Rb₂SrZn₂SeS₃ (Cm) was studied in HSE (remark: doubtful: it includes the strain energy of another functional's geometry), where its ΔH_mix relative to Rb₂SrZn₂S₄ (C2/m) and Rb₂SrZn₂Se₄ (C2/m) equals -2.341 meV/atom.